compound, space group, theory, result
Sr16Cu8O16(BO3)(CO3)7, #1, r²SCAN, "electrons per atom (filled shells, Cu 3d) 9.2; band centre from the Fermi level (filled shells, Cu 3d) -2.54 eV; electrons per atom (filled shells, B 2p) 1.0; band centre from the Fermi level (filled shells, B 2p) -4.70 eV; electrons per atom (filled shells, C 2p) 1.4; band centre from the Fermi level (filled shells, C 2p) -7.56 eV"
FrCu2BrCl2, P21/m, r2SCAN+rVV10, electron density of states mass 0.36 m_e; effective density of conduction states at 300 K 5.4e+18 per cm³; distance to the next conduction band 1.74 eV; hole mass 5.5 m_e; hole density of states mass 4.2 m_e; effective density of valence states at 300 K 2.1e+20 per cm³
BPSe4, I-4, r²SCAN, mean Bader charge (B) 0.80 e; mean Bader charge (P) 0.45 e; mean Bader charge (Se) -0.31 e
Sr2ScIr4Ge3, #115, r²SCAN, mean interband ε2 from 800 to 2500 nm 25
Yb2Cu3(TeO3)4Cl4, #2, r2SCAN+rVV10, "sizes of spin moments (with spin-orbit coupling, Yb) 0.84 μB; sizes of spin moments (with spin-orbit coupling, Cu) 0.63 μB"
CaPdPtAl2, #129, r²SCAN, resistivity times mean free path along worst axis 21.8 ×10⁻¹⁶ Ω m²
CaZr4Se8, #166, r2SCAN+rVV10, shear modulus 30.1 GPa; Young's modulus 73.1 GPa; Poisson ratio 0.21; density 5.12 g/cm³; hydrostatic bulk modulus 38.5 GPa; universal anisotropy index 1.3
Y4AuZn2Al, #166, r²SCAN, energy of formation -0.54 eV per atom